Calculated properties

r²SCAN gives the B-Cl pair (interstitial B and Cl on Cu's site) in Cu (space group Fm-3m, #225) (108-site supercell, 1.95 Å apart, sharing no host neighbours, B beside 5 Cu) (remark: not checked against measurements; the lone B has another site of nearly the same energy) an Eb (positive if bound) of -0.158 eV.
r²SCAN+rVV10 predicts that one gallium atom on an unsupported 1T-HfS2 monolayer with two sulfur vacancies, one on each side, at the closest possible distance (remark: this method missed its lab check) has a binding strength at the deepest site, measured from the isolated atom (positive if bound) of 2.38 eV, a ΔE at the most stable site vs. bulk Ga of 0.65 eV and an energy of the lowest-energy site referenced to the adatom on the pristine sheet of -0.17 eV.